| compound | space group | case | method | remark | result |
|---|---|---|---|---|---|
| single Au adatom on clean tetragonal W₂N(001) (β-Mo₂N structure) | - | - | RPBE | the same calculation in r2SCAN+rVV10 missed its lab check on metal adatoms; the surface is metastable, as it has a lower form | adsorption energy relative to the free atom (negative = bound) -3.107 eV |
| aqueous-phase complex formation equilibrium [Ru(H₂O)₆]³⁺ + NCS⁻ ⇄ [Ru(NCS)(H₂O)₅]²⁺ + H₂O | - | ligand, in any protonation state: thiocyanate | r²SCAN-D4/SMD//B3LYP-D4 with 12 explicit outer waters | the same calculation in ωB97M-V/SMD missed its lab check; the method's mean absolute error on like measurements is 1.9 log units | log K for binding at 25 °C 7.0 |
| Ni | Fm-3m | Pd on Ni's site | RPBE | - | local magnetic moment on the solute atom 0.2 μB; total magnetization change on defect formation -0.3 μB |
| diffusion of the Al vacancy along the coincidence interface of NiAl(110) with bcc Ta(110) | - | 2:3 surface unit cells, twist angle 0°, in-plane strain in Ta of 0.1% and 0.1% | r²SCAN | this method missed its lab check; an idealized interface | migration barrier along [001] 1.86 eV; migration barrier along [11̄0] 2.14 eV; minimum migration barrier over directions, relative to the bulk value -0.13 eV; migration barrier in the easiest direction minus the bulk's, plus the segregation energy -0.41 eV |
| molybdenum (110) surface with a half-monolayer (2×1) oxygen overlayer in threefold hollow sites, after adsorption of 10.7 chlorine atoms per square nanometer | - | reaction HCl(g) → Cl(surface) + 1/2 H2(g), 1.12 nm² supercell | r²SCAN+rVV10 | this method missed its lab check; a rebuilt layer, which a real surface needn't reach | coverage-averaged reaction energy, 0 → this coverage -0.79 eV |
| amorphous SiO2 with 4.1 OH per nm² | - | F atom (in F4W; bonded to W; one of 4 alike) of the adsorbed product of the step O-H* + O-WF5* → (O)2WF4* + HF (earlier: WF6 binds at O-H and loses F as HF), coverage 0.69 per nm² | HSE06 ΔSCF on r²SCAN+rVV10 geometries | its lab check passed, but had no case like this; one small patch, and a learned potential made the glass; the surface is metastable, as it has a lower form; the product may have lower forms | F 1s XPS peak position on a binding-energy scale zeroed at the adsorbate-free surface's vacuum level and calibrated with one measured line 691.54 eV |
| amorphous MoO₃ with 4.1 OH/nm² (model of the native oxide on Mo) | - | HfCl4 adsorbed on a full inhibitor layer of acetic acid (bound by AcOH + OH* → C2H3O2* + H2O; 4.1 per nm²), surface cell area 1.46 nm² | HSE06-D3(BJ)//r²SCAN+rVV10 | not checked against measurements; a structure isn't fully relaxed; includes a rearrangement of the surface; one patch of a glass that a learned potential made; the reference layer relaxed to a lower form | molecular adsorption energy (negative if bound) -1.05 eV |
| amorphous InGaZnO4 (cooled at 3 K/ps) | - | In atom (bonded to 6 O; 3.11 Å from the defect) at an O vacancy holding two H (charge 0; as two H on metals; the missing O was bonded to 2 In and 1 Ga; nearest metals Ga at 1.9 Å, In at 2.0 Å, In at 2.5 Å, Zn at 3.1 Å and Ga at 3.4 Å) | r²SCAN | such values missed their lab check, which had only other elements; a learned potential made the glass | ¹¹⁵In C_Q 212 MHz; asymmetry parameter η of the electric field gradient tensor 0.63 |
| Ga-Zn-O in the amorphous phase (Ga:Zn at. ratio 2:1) | - | O atom (of a hydroxyl; neighbours Ga at 1.98 Å (which has 4 O), Zn at 2.04 Å (4 O), Zn at 2.05 Å (4 O); H at 0.974 Å; 0.97 Å from the defect) at an O vacancy holding two H (charge +2; as one H on metal and a hydroxyl; the missing O was bonded to 3 Ga; nearest metals Ga at 1.6 Å, Ga at 2.0 Å, Ga at 2.3 Å, Zn at 3.1 Å and Ga at 3.2 Å) | r²SCAN | not checked against measurements; a learned potential made the glass; without the cell's charged background, about 0.2 eV higher per unit of positive charge; with the core hole its sign may differ | initial-state O 1s core-level binding energy shift relative to the O average in the defect-free film 1.43 eV; initial-state chemical shift of the O 1s XPS binding energy from the same atom's defect-free value 2.04 eV |
| reaction ScCp2Cl* + Al(N(CH3)2)2* → ScCp2* + Al(N(CH3)2)2Cl* on Al/Sc-terminated Al3Sc(111) | - | - | RPBE//rev-vdW-DF2 | - | activation barrier from reactants adsorbed at infinite separation 1.16 eV |
| Bi-doped polar orthorhombic Hf₀.₅Zr₀.₅O₂ (Pca2₁) with Bi on 18.8% of cation sites and charge-compensating vacancies on 4.69% of O sites | - | cell and ions relaxed to zero stress, single Hf₁₃Zr₁₃Bi₆O₆₁ SQS cell | PBEsol | not checked against measurements; the polar phase is strongly distorted; uncertain, as one strain is very soft | arithmetic mean of the Voigt and Reuss bulk moduli 178 GPa; shear modulus (Voigt–Reuss–Hill average) 67 GPa |
| gas-phase reaction Ir(acac)(CO)2 → Ir(acac)(CO) + CO | - | acac: acetylacetonate | a collision-limit estimate on ωB97M-V//PBE0-D3(BJ) with Lindemann falloff | not checked against measurements | log10 of the upper-bound first-order rate constant (s⁻¹) at 300 °C under 100 Pa of N₂ -6.4 |